First-principles data

r2SCAN-D4//PBE0-D3(BJ) gives the gas-phase reaction Ti(NEtMe)(OMe)3 → Ti(NEtMe)(OMe)2 + OMe (remark: not checked against measurements) a bond dissociation enthalpy at 298 K of 396.4 kJ/mol. r2SCAN ΔSCF on r2SCAN+rVV10 geometries gives a C atom (in CH3In; bonded to 3 H and In) of reacted InMe3 (split into CH3In (on Cu) and 2 × CH3 (on Cu)) on bare (111)-oriented copper surface (coverage = 1.14/nm2) (remark: its lab check passed, but had no case like this; other products may be lower; the hole is probably overscreened in this small cell; a charge-transfer final state, so the main line may lie higher) a core-level C 1s binding energy (from the Fermi level, calibrated to one measured line) of 283.92 eV. PBEsol gives B-substituted wurtzite AlN (16.7% cation-site substitution) ((0001) layer biaxially strained by -2%, one quasi-random Al40B8N48 structure, one polar domain) (remark: not checked against measurements; linear only in small strains) an elastic constant C11 of 455 GPa, an elastic constant C12 of 176 GPa, an elastic constant C13 of 120 GPa, an elastic constant C33 of 410 GPa and an elastic constant C44 of 115 GPa. harmonic transition-state theory on rev-vdW-DF2 gives the reaction Ru(PhEt)(chd)* → Ru(cyclo[CH2CHCHCHCHCH])(PhEt)* + H* on Ru(0001) precovered with 3.8 NH per nm² (1.59 nm² cell, PhEt: ethylbenzene, chd: 1,3-cyclohexadiene) (remark: this method missed its lab check on clean surfaces' barriers; may be too fast, as any rise to the separated fragments isn't counted) a log10 of the forward rate constant in s⁻¹ (200 °C) of 2.8, a log10 of the forward rate constant in s⁻¹ (300 °C) of 4.6 and a log10 of the forward rate constant in s⁻¹ (400 °C) of 5.8.